compound  symmetry  case  functional  remark  result
an extra W atom in fluorosilicate glass (SiOF) with 7% F  -  charge 0, mean over cells' lowest sites  r2SCAN  this method missed its lab check; the glass is a bond-switching model  dNN of W 1.88 Å
wurtzite GaN  P63mc  Mn on Ga's site next to a vacancy of Ga, charge -2, spin 3/2, about Cs symmetry, nucleus: Ga with 4 N at 1.94 to 1.95 Å, 3.2 Å from the atom with the most spin, mean of 2 alike, the lower in isotropic coupling's size of 2 such  r2SCAN on HSE06 geometries  may be spin-contaminated; the isotropic part lacks core polarization; in a test radical the isotropic part was over 25% off the all-electron value  A_iso(⁶⁹Ga) 15.1 MHz; dipolar hyperfine coupling T(⁶⁹Ga) (A∥ = A_iso + 2T) 0.93 MHz
reaction Cu(hfac)(vtms)* → Cu(vtms)* + hfac* on Al-terminated θ-CuAl2(001) precovered with 1.6 hfac per nm²  -  1.83 nm² cell, hfac: hexafluoroacetylacetonate, vtms: vinyltrimethylsilane, SiC5H12  harmonic transition-state theory on optB88-vdW//rev-vdW-DF2  the same calculation in rev-vdW-DF2 missed its lab check on clean surfaces' barriers; the surface itself rearranges; the layer rearranges into a higher form than its reference, and a lower one may exist; may be too fast, as any rise to the separated fragments isn't counted  log10 of the rate constant of the forward reaction in s⁻¹ at 200 °C 2.7; log10 of the rate constant of the forward reaction in s⁻¹ at 300 °C 4.5; log10 of the rate constant of the forward reaction in s⁻¹ at 400 °C 5.8
H3O⁺-promoted acid hydrolysis of the Si-Br bond of the halogen-etched Si model cluster Si(SiH3)3-Br in water  -  no extra explicit H2O, [etchant] = 1 M, direct route, no adduct  PBE0-D3(BJ)/SMD//B3LYP-D4  this method missed its lab check; with so few waters the barrier may be far off  Gibbs free energy barrier at 25 °C (largest rise from the reactants or any preceding minimum) 195.8 kJ mol⁻¹; log₁₀(k_TST/s⁻¹) per bond (25 °C, [etchant] = 1 M) -21.5
alpha-As2Te3  -  Ni_i, each chemical potential set to the energy per atom of the pure element  r2SCAN+rVV10 with HSE06 band edges  a lower state may be missing; not checked against measurements  midgap formation energy 0.18 eV; thermodynamically stable charge state at EF = E_VBM + Eg/2 0.00 e
rearranged form of amorphous Si3N4 with NH2 and NH  -  one impact of a neutral 25 eV H atom, incident along the normal, on a line that passes 1.12 Å from N 4.2 Å below the top and 0.41 Å from Si 5.2 Å below the top, slab at 0 K, depths below the host's highest atom, negative above it  r2SCAN molecular dynamics  one trajectory, not a mean; a learned potential made the glass  potential energy change ΔV at 0.1 fs along the trajectory -0.02 eV; potential energy change ΔV at 1 fs along the trajectory -0.03 eV; potential energy change ΔV at 2 fs along the trajectory -0.03 eV; potential energy change ΔV at 2.9 fs along the trajectory -0.04 eV; potential energy change ΔV at 3.8 fs along the trajectory -0.05 eV; potential energy change ΔV at 4.7 fs along the trajectory -0.06 eV
MgZn3Se4  P-43m  Mo_i, alloy with an ordered atomic arrangement  r2SCAN  -  nearest-neighbour Mo–Se distance, charge state +3 2.71 Å; nearest-neighbour Mo–Zn distance, charge state +2 2.66 Å; nearest-neighbour Mo–Zn distance, charge state +1 2.60 Å
amorphous SiO_x network with stoichiometry x = 1.75 (represented by Si40O70)  -  one He atom  r2SCAN+rVV10  not checked against measurements; the glass is a bond-switching model  median permeation activation energy EP (5 cells, maximum along the most favorable pathway through the glass, measured from the free gas) 0.22 eV; gas permeation activation barrier with zero-point vibrational energy (free gas to the highest point on the easiest path through the amorphous matrix, median for 5 cells) 0.27 eV
Ti3AlC(001)/monoclinic HfO2(001)/Ti3AlC(001)  -  added N atom (bonded to 6 Ti at 2.00 to 2.08 Å; 2.1 Å into the electrode from the electrode's outer plane) at N on C's site (2.1 Å into the electrode from the electrode's outer plane) in a stack  r2SCAN  one small model of the interface; the stack's own moments are left out  Bader partial charge q of nitrogen (ground state) -2.00 e
Mo2C  Pbcn  Fe migration by the vacancy mechanism, on Mo's site, paired with a vacancy of Mo, axes a < c < b  PBEsol on r2SCAN geometries  -  m_Fe, lowest-energy state 1.46 μ_B
Ge(111) with one Br on each top Ge atom  -  etch step Cl2(g) → Cl (on a further Br) + Cl (on a further Ge), with the surface's Ge-Br parted, which frees BrCl (the first reaction of Cl2 near the Ge-Ge back bond of (*Ge)3GeBr), lateral cell area of 1.25 nm²  transition-state theory on HSE06-D3(BJ)//r2SCAN+rVV10  r2SCAN+rVV10 missed its lab check on barriers; another bond may react more easily  log10 of the reaction rate per free site (s⁻¹) from the gas at 1 Torr and 25 °C -38.3; log10 of the reaction rate per free site (s⁻¹) from the gas at 1 Torr and 250 °C -20.6; log10 of the reaction rate per free site (s⁻¹) from the gas at 1 Torr and 600 °C -11.1; log10(k/s⁻¹) from the adsorbed state at 25 °C -31.6; log10(k/s⁻¹) from the adsorbed state at 250 °C -12.9
O-vacancy defect near the interface of an amorphous HfO2 film on amorphous Al2O3  -  3.0 Å from interface 1 in a-Al2O3, coordinated by 3 Al  r2SCAN  one site in one model; the glass itself may hold the carrier; a lower structure may be missing; the same calculation in HSE06 missed its lab check  defect level (+2/0) above EV of a-HfO2 3.51 eV
Ti atom dissolved interstitially in amorphous Mo2C  -  relaxed from the largest voids, site-averaged  PBEsol on r2SCAN geometries  the same calculation in r2SCAN missed its lab check; a learned potential made the glass; single hops understate the barrier to diffusion  migration barrier of the lowest-energy single hop, relative to its starting site 1.94 eV; solution energy at the saddle point of the lowest-barrier hop, relative to bulk Ti 1.76 eV
silicon–oxygen bond rupture by the combined action of HF and H3PO4 in water for the Si(OSiH3)(CH3)2–OSiH3 cluster representing a low-k organosilicate  -  associative mechanism, 3 additional explicit waters, preformed etchant complex at 1 mol/L  B3LYP-D4/C-PCM  this method missed its lab check  Gibbs free energy rise ΔG (25 °C, between the two barrier-defining points of ωB97M-V) 90.6 kJ mol⁻¹
WSSe (Se-W-S upward) atop WSSe (S-W-Se upward) in the stacking halfway from AbA BcB to AbA CaC  -  +2% in-plane biaxial strain, sites labeled bottom to top, uppercase for anions and lowercase for cations  r2SCAN+rVV10  not checked against measurements  E − E(AbA BcB) 13.89 meV per unit cell; interlayer distance between facing atomic planes 3.410 Å
In-Zn-O in the amorphous phase (In:Zn at. ratio 2:1)  -  In atom (bonded to 5 O; 2.12 Å from the defect) at an O vacancy holding one H (charge +1; as H on metal; the missing O was bonded to 2 In and 2 Zn; nearest metals Zn at 1.8 Å, Zn at 2.0 Å, In at 2.1 Å, In at 3.0 Å and In at 3.7 Å)  r2SCAN  not checked against measurements; a learned potential made the glass; includes a lasting rearrangement of the glass; without the cell's charged background, about 0.2 eV higher per unit of positive charge; with the core hole its sign may differ  In 1s binding energy shift in the initial-state approximation, relative to the In mean in the pristine film 0.70 eV; initial-state ΔBE(In 1s) vs. the same atom without the defect 0.47 eV